Simulation summary

Calculations on Fe3GaO6 (P3) (transition: Curie) with r2SCAN fit to orders, Monte Carlo yield a Curie temperature from energy mapping of 979 K. With r2SCAN+U fit to orders, Monte Carlo, we obtain for BiMnO3 (P21/c) a Curie temperature from energy mapping of 451 K. As measured, BiMnO3 (monoclinic perovskite, C2/c) has a Curie temperature of 102 K. Calculations on KCrTe2 (R-3m) with r2SCAN+rVV10 fit to orders, Monte Carlo yield a Curie temperature from energy mapping of 151 K. With r2SCAN+U fit to orders, Monte Carlo, we obtain for NiMn2O4 (P4122) (transition: Curie) a Curie temperature from energy mapping of 191 K. In the lab, NiMn2O4 (Fd-3m) shows a Curie temperature of 164 K (cation distribution parameter y = 0.74).